1. CrB2 (space group Fd-3m): GGA-PBE magnetic moment per atom 0.00 μ_B/atom
2. InCa2Na (space group Fm-3m): r²SCAN magnetic moment per atom 0.00 μ_B/atom
3. Ti5Ge3 (space group P6_3/mcm): GGA-PBE magnetic moment per atom 0.00 μ_B/atom
4. Fe2Rh3O8 (space group C2/m): r²SCAN+U magnetic moment per atom 0.00 μ_B/atom
5. Ru2Y3Ge3 (space group Cmcm): r²SCAN magnetic moment per atom 0.00 μ_B/atom
6. Rb2VF6 (space group I4/mmm): r²SCAN+U (remark: the magnetic order is undecided) magnetic moment per atom 0.11 μ_B/atom
7. P4H16N4 (space group I-4): r²SCAN+D4 magnetic moment per atom 0.00 μ_B/atom
8. PtCu2Cl6 (space group C2/m): r²SCAN+rVV10 (remark: the magnetic order is undecided) magnetic moment per atom 0.00 μ_B/atom